{"formula": "rhombohedral ordered Cd₀.₂₅Zn₀.₇₅O", "sg": "R3̄m", "case": "(0001)-plane biaxial strain: -1%", "xc": "r²SCAN", "absorption edge at α = 10 μm⁻¹ [eV]": 2.971, "589 nm reflectivity [%]": 17.48, "refractive index n (λ = 589 nm)": 2.436, "optical constant k at λ = 589 nm": 0.050, "refractive index n (λ = 193 nm)": 2.082, "optical constant k at λ = 193 nm": 0.839}
{"formula": "tetragonal intermetallic WPd₄", "sg": "I4/m", "xc": "LDA", "remark": "doubtful: the average over energy may be far from the value at the Fermi level itself, and can even change the other way", "density of electronic states g(E) within roughly 0.2 eV on either side of the Fermi level [states/eV per atom]": 0.761}
{"formula": "monoclinic C₆Ge₆Si₃Sn", "sg": "Pm", "case": "(001)-plane biaxial strain: +2%", "xc": "HSE06", "volume per atom [Å³/atom]": 14.5}
{"formula": "hexagonal lithium tantalum oxide LiTaO₂", "sg": "P6₃/mmc", "xc": "HSE06", "calculated energy band gap [eV]": 2.70}
{"formula": "orthorhombic lithium manganese tin oxide Li₂Mn₂SnO₆", "sg": "Cmce", "xc": "PBE+U", "volume per atom [Å³/atom]": 11.7}
{"formula": "Sr2Cu3O5", "sg": "Cmmm", "case": "+1% biaxial strain in the (010) plane", "xc": "MACE-MPA-0 (machine-learned potential)", "volume per atom [Å³/atom]": 13.8}
{"formula": "AgCuCdSiTe4", "sg": "I-4", "xc": "PET-OMat-S (machine-learned potential)", "remark": "without LO-TO splitting", "maximum zone-center phonon frequency (no LO-TO splitting) [cm^-1]": 332}
{"formula": "chalcopyrite-type Sb₂SnZn", "xc": "LDA", "ΔH_f [eV per atom]": -0.03}
{"formula": "orthorhombic indium aluminum gallium arsenide In₆AlGaAs₈", "sg": "Amm2", "xc": "B1WC", "calculated direct band gap [eV]": 0.733}
{"formula": "BaPtBiO6", "sg": "P-31c", "xc": "TM", "remark": "doubtful: it includes the strain energy of another functional's geometry", "relative energy vs. P312 ordering [meV per atom]": -0.707}
{"formula": "tetragonal intermetallic MnFe₂Pt₂Co₅", "sg": "P4/mmm", "xc": "PBEsol", "magnetic moment per atom [μ_B/atom]": 1.63}
{"formula": "MnFe2Si", "sg": "Pm-3m", "xc": "PBEsol", "remark": "not the ground state", "density of electronic states g(E) within roughly 0.4 eV on either side of the Fermi level [states/eV per atom]": 0.978, "spin polarisation in the vicinity of the Fermi level [%]": 75.83, "max. atomic spin moment m_s [Bohr magnetons]": 2.455, "relative energy vs. Fm3̄m ordering [meV per atom]": 93.25}
{"formula": "rhombohedral lanthanum iron oxide LaFeO₃", "sg": "R3̄c", "case": "spin-parallel state", "xc": "SOGGA", "calculated energy band gap [eV]": 0.00}
{"formula": "rhombohedral As₇B₃Ga₄", "sg": "R3m", "case": "(0001)-plane biaxial strain: +1%", "xc": "PET-OMAD-S+D3(BJ) (machine-learned potential)", "E_strain [meV per atom]": 1.958, "half-trace of the in-plane stress tensor (compression negative) [GPa]": 1.709}
{"formula": "tetragonal intermetallic VPt", "sg": "P4/nmm", "xc": "RPA@PBEsol", "remark": "doubtful: it includes the strain energy of another functional's geometry", "ΔH_f [eV per atom]": -0.46}
{"formula": "tetragonal barium neodymium vanadium oxide BaNdV₂O₅", "sg": "P4/mmm", "case": "lattice parameters set to BaNdMn₂O₅ values", "xc": "PBEsol", "max. atomic spin moment m_s [Bohr magnetons]": 2.963}
{"formula": "rhombohedral hafnium titanium nickel silicide HfTiNi₂Si₂", "sg": "R3m", "case": "(0001)-plane biaxial strain: -0.5%", "xc": "TM", "directionally averaged hole effective mass (harmonic mean) [m_e]": 0.893, "E_strain [meV per atom]": 1.057, "half-trace of the in-plane stress tensor (compression negative) [GPa]": -1.732}
{"formula": "tetragonal intermetallic Mn₂CdGa", "sg": "P4/mmm", "xc": "LDA", "M_orb for the most magnetic atomic species [Bohr magnetons]": 0.025}
{"formula": "Cr3Pt4Cu", "sg": "P4/mmm", "xc": "LDA", "remark": "not the ground state", "density of electronic states g(E) within roughly 0.2 eV on either side of the Fermi level [states/eV per atom]": 1.058, "spin polarisation in the vicinity of the Fermi level [%]": 13.35}
{"formula": "HfZr2S6", "sg": "P-3m1", "xc": "MACE-MPA-0 (machine-learned potential)", "min. optical phonon freq. at Γ (imag. as negative) [cm^-1]": 42.35}
{"formula": "tetragonal FGeH₅Rb₂", "sg": "I4mm", "xc": "SCAN", "average electron effective mass [m_e]": 0.53}
{"formula": "rhombohedral C₂GeSi₄", "sg": "R3m", "case": "(0001)-plane biaxial strain: +0.5%", "xc": "r²SCAN", "density of electronic states g(E) within roughly 0.4 eV on either side of the Fermi level [states/eV per atom]": 0.151, "E_strain [meV per atom]": 0.475, "half-trace of the in-plane stress tensor (compression negative) [GPa]": 0.994}
{"formula": "SrCu2O2", "sg": "I41/amd", "case": "-1.5% biaxial strain in the (100) plane", "xc": "r²SCAN", "average electron effective mass [m_e]": 0.33}
{"formula": "Ga2Al2N3Sb", "sg": "Cm", "xc": "r2SCAN+rVV10", "calculated energy band gap [eV]": 0.00}